Simulation summary

Task: estimate the rev-vdW-DF2 result for the splitting of surface-bound Si2H6 into 2 surface-bound SiH3 fragments on molybdenum(110) with a pre-existing oxygen coverage of 10.7 atoms per nm² (A = 1.12 nm²) (remark: this method missed its lab check on clean surfaces' barriers; the layer rearranges into a higher form than its reference, and a lower one may exist; an adsorbate has partly split; an adsorbed state may be short-lived; it may split as it lands; the layer has a lower arrangement that the search missed).
Answer: activation barrier from the adsorbed reactant 0.58 eV

Task: estimate the rev-vdW-DF2 result for the reaction CHNC(CH3)NC* → CH3CNCH* + CN* on Ir(111) (remark: this method missed its lab check).
Answer: activation barrier from the adsorbed reactant 1.69 eV